We ran r2SCAN+rVV10 on PbFCl-type CaClH (space group No. 129) and found that its net spin moment is 0.00 μB/atom.

When SiO2 (space group P3121) is calculated with r2SCAN+rVV10, the net spin moment is 0.00 μB/atom.

We ran r2SCAN+rVV10 on AgBr2Cs (space group No. 115) and found that its net spin moment is 0.00 μB/atom.

When Be2Ni3Pt2 (space group No. 139) is calculated with DFT (PBE), the net spin moment is 0.00 μB/atom.

When BaGa2Si2 (space group No. 139) is calculated with DFT (r2SCAN), the net spin moment is 0.00 μB/atom.

When CdH4O4P2 (space group No. 15) is calculated with r2SCAN+rVV10, the net spin moment is 0.00 μB/atom.

We ran DFT (PBEsol) on PW (space group No. 187) and found that its net spin moment is 0.00 μB/atom.

When AlLi3S4Sr (space group No. 23) is calculated with r2SCAN+rVV10, the net spin moment is 0.00 μB/atom.

When CaIrO3-type F3MgNa is calculated with DFT (r2SCAN), the net spin moment is 0.00 μB/atom.

When H2Li4O3 (space group No. 139) is calculated with DFT (r2SCAN), the net spin moment is 0.00 μB/atom.

We ran DFT (r2SCAN) on sulvanite-type Cu3Se4Ta and found that its net spin moment is 0.00 μB/atom.

When Al2Mo3O12 (space group No. 148) is calculated with DFT (r2SCAN), the net spin moment is 0.00 μB/atom.

We ran DFT (r2SCAN) on CuFe2PdSb2 (space group No. 51) and found that its net spin moment is 0.90 μB/atom.

When GaPtY (space group No. 62) is calculated with DFT (r2SCAN), the net spin moment is 0.00 μB/atom.

We ran r2SCAN+rVV10 on BiTh3O5 (space group P4/nmm) and found that its net spin moment is 0.00 μB/atom.

When GaPtSi (space group No. 216) is calculated with DFT (r2SCAN), the net spin moment is 0.00 μB/atom.